Simulation summary

## Rb3NpO4(OH)2·3H2O [C2/c]
HSE results
computed E$_{gap}$: 3.8 eV

## orthorhombic TiAt$_{2}$O$_{7}$ [No. 63]
r²SCAN results
computed E$_{gap}$: 2.4 eV

## trigonal Ba$_{3}$CrPu$_{2}$O$_{9}$ [No. 164]
r²SCAN results
computed E$_{gap}$: 0.3 eV

## monoclinic Cs$_{2}$AuF$_{6}$ [No. 12]
HSE results
computed E$_{gap}$: 2.6 eV